Boltzmann equation in PET-MAD, on a structure that the potential relaxed and DFT didn't gives MgZnS2 in P-4m2 (temperature: 300) a mean lattice thermal conductivity at 300 K by the Boltzmann equation in a learned potential of 20.70 W/(m K), a lattice thermal conductivity in its best direction at 300 K by the Boltzmann equation in a learned potential of 22.50 W/(m K), a lattice thermal conductivity in its worst direction at 300 K by the Boltzmann equation in a learned potential of 17.09 W/(m K), a ratio of the best direction's lattice thermal conductivity to the worst's at 300 K by the Boltzmann equation in a learned potential of 1.32, a mean lattice thermal conductivity with one isotope of each element at 300 K by the Boltzmann equation in a learned potential of 21.95 W/(m K) and a mean width of the phonons, as a share of their frequency, at 300 K by the Boltzmann equation in a learned potential of 0.83 %.

HSE06 predicts that LuAuSn in F-43m (remark: without spin-orbit coupling) has a theoretical band gap of 0.13 eV.